First-principles data

[r2SCAN meta-GGA] amorphous oxide of Ga and Zn in the atomic ratio 1:1, Ga atom (bonded to 4 O; 3.15 Å from the defect) at an O vacancy (charge +2; the missing O was bonded to 2 Ga and 1 Zn; nearest metals Ga at 2.7 Å, Ga at 3.2 Å, Ga at 3.3 Å, Zn at 3.4 Å and Ga at 3.5 Å) (remark: such values missed their lab check; a learned potential made the glass; includes a lasting rearrangement of the glass): quadrupole coupling C_Q of ⁷¹Ga = 28.6 MHz, field-gradient asymmetry η = 0.60
[HSE06 on r2SCAN geometries] amorphous oxide of Ga and Zn in the atomic ratio 5:1, Ga atom (bonded to 4 O; 3.61 Å from the defect) at interstitial H (charge -1; as H on metal; nearest metals Zn at 1.6 Å, Ga at 1.7 Å, Ga at 3.0 Å, Ga at 3.1 Å and Ga at 3.6 Å) (remark: such values missed their lab check; a learned potential made the glass; usually not the lowest form at this charge): quadrupole coupling C_Q of ⁷¹Ga = -26.3 MHz
[LAK on r2SCAN geometries] amorphous-phase Ga₂O₃, Ga atom (bonded to 4 O; 2.46 Å from the defect) at an O vacancy holding two H (charge 0; as two H on metals; the missing O was bonded to 3 Ga; nearest metals Ga at 1.6 Å, Ga at 2.0 Å, Ga at 2.1 Å, Ga at 3.0 Å and Ga at 3.6 Å) (remark: such values missed their lab check; a learned potential made the glass): quadrupole coupling C_Q of ⁷¹Ga = -12.2 MHz
[HSE06 on r2SCAN geometries] amorphous oxide of In and Ga in the atomic ratio 1:1, Ga atom (bonded to 5 O at 1.85 to 2.12 Å), melt-quench model no. 6, without defects (remark: such values missed their lab check; a learned potential made the glass): quadrupole coupling C_Q of ⁷¹Ga = -30.9 MHz